{"formula": "Sn_In-H complex near the amorphous Al2O3/bixbyite In2O3(001) interface", "case": "site in bixbyite In2O3, depth 6.6 Å, origin at interface 1", "xc": "HSE06", "remark": "one site in one model; not checked against measurements", "binding energy (positive if bound) relative to interstitial H 7.3 Å into the bixbyite In2O3 (Fermi level at the VBM of bixbyite In2O3) [eV]": -0.38, "binding energy (positive if bound) relative to interstitial H 7.3 Å into the bixbyite In2O3 (Fermi level at mid-gap of bixbyite In2O3) [eV]": -0.38, "binding energy (positive if bound) relative to interstitial H 7.3 Å into the bixbyite In2O3 (Fermi level at the CBM of bixbyite In2O3) [eV]": -0.38}